Simulation summary

HISS run on Ca2LaAlN (P4/mmm, tetragonal) (remark: without LO-TO splitting) finished: highest-frequency Γ mode without LO–TO splitting = 248 cm⁻¹
DFT (PBEsol) run on WPt (Pmma, orthorhombic) (remark: without LO-TO splitting) finished: highest-frequency Γ mode without LO–TO splitting = 187 cm⁻¹
HSE06 hybrid DFT run on Nb4Au (C2/m, monoclinic) (remark: without LO-TO splitting) finished: highest-frequency Γ mode without LO–TO splitting = 230 cm⁻¹
r2SCAN meta-GGA run on Pt2Cu3 (R-3m, rhombohedral), under biaxial strain of +2.4% in the (0001) plane (remark: without LO-TO splitting) finished: highest-frequency Γ mode without LO–TO splitting = 250 cm⁻¹